Al substituting for Si at the coherent interface of C54 TiSi2(001) with O-terminated α-quartz SiO2(0001), one solute atom per 0.59 nm², matched at 1:1 surface cells, rotated by 0.1°, SiO2 strained by -2.9% and -3.4%, with a the shortest axis and c the longest by RPBE (remark: not checked against measurements; an idealized interface, with no sites tried inside the SiO2; the solute relaxes over 1 Å off that site) → ΔE<sub>seg</sub> for the lowest-energy segregation site, bulk TiSi<sub>2</sub> substitutional reference (negative = attractive) -1.41 eV
W replacing Ti at the Ru(0001)/C54 TiSi<sub>2</sub>(001) coincidence interface, solute coverage of one atom per 0.79 nm², 1 surface cells matched to 3, twisted by 29.9°, Ru under 2% and 1.4% strain, shortest axis taken as a and longest as c by RPBE (remark: not checked against measurements; an idealized interface, with no sites tried inside the Ru) → ΔE<sub>seg</sub> for the lowest-energy segregation site, bulk TiSi<sub>2</sub> substitutional reference (negative = attractive) 0.09 eV
Ru replacing Si at the (113) twin boundary in C54-phase TiSi<sub>2</sub>, boundary solute density of one atom per 0.72 nm², a, b and c assigned from shortest to longest axis by PBEsol (remark: not checked against measurements) → ΔE<sub>seg</sub> for the lowest-energy segregation site, bulk TiSi<sub>2</sub> substitutional reference (negative = attractive) -2.25 eV
P in place of Si at the coincidence-lattice heterointerface of C54 TiSi<sub>2</sub>(001) and Ti-terminated TiN(111), solute on the Si sublattice 3.3 Å from the interface plane, one solute atom per 1.38 nm² of interface, 7:19 surface-cell coincidence, in-plane rotation of 4.2°, in-plane strains of -3.1% and -3.6% in TiN, a the shortest and c the longest lattice vector by r2SCAN (remark: not checked against measurements; an idealized interface, with no sites tried inside the TiN; may not be fully relaxed; the host has moments that may be an artifact; the interface was relaxed in a higher electronic state) → segregation energy from substitutional solution in the TiSi<sub>2</sub> bulk (negative when the solute is bound) -0.22 eV
Ru substituting for Si at the coincidence interface of C54 TiSi<sub>2</sub>(001) with bcc Ta(110), substituting for Si 1.3 Å from the interface plane, one solute atom per 1.18 nm², matched at 6:15 surface cells, rotated by 10.7°, Ta strained by 1.6% and 0.2%, with a the shortest axis and c the longest by r2SCAN (remark: not checked against measurements; an idealized interface, with no sites tried inside the Ta) → segregation energy from substitutional solution in the TiSi<sub>2</sub> bulk (negative when the solute is bound) -1.75 eV
Co in place of Si at the coincidence-lattice heterointerface of C54 TiSi<sub>2</sub>(001) and a graphene bilayer, substituting for Si 4.1 Å from the interface plane, one solute atom per 0.59 nm², matched at 1:4 surface cells, rotated by 0.1°, graphene strained by -2.8% and -3.4%, with a the shortest axis and c the longest by r²SCAN+rVV10 (remark: not checked against measurements; an idealized interface, with no sites tried inside the graphene) → segregation energy from substitutional solution in the TiSi<sub>2</sub> bulk (negative when the solute is bound) -0.69 eV
substitutional Mo on a Si site at the C54 TiSi<sub>2</sub>(001)/Si-terminated 3C-SiC(111) coincidence interface, substituting on the most open Si site, one solute atom per 0.59 nm², matched at 3:7 surface cells, rotated by 10.7°, SiC strained by 1.6% and 1%, with a the shortest axis and c the longest by r2SCAN (remark: not checked against measurements; an idealized interface, with no sites tried inside the SiC) → segregation energy from substitutional solution in the TiSi<sub>2</sub> bulk (negative when the solute is bound) -2.80 eV